When a dilute Na solute in Cu3Sn (P63/mmc) is calculated with DFT-r2SCAN, the heat of solution of Na on Cu's site is 0.87 eV, the heat of solution of Na on Cu's site at saturation is 1.46 eV, the change of volume by one atom of Na on Cu's site is 9.1 Å³ and the binding energy of Na on Cu's site with a vacancy is 0.31 eV.